DFT results

r²SCAN+SOC predicts that Sr3CaN4H2 in P1 (remark: doubtful: it includes the strain energy of another functional's geometry) has a mixing enthalpy with respect to C2/c Sr2N2H and C2/c Ca2N2H of 6.262 meV atom⁻¹.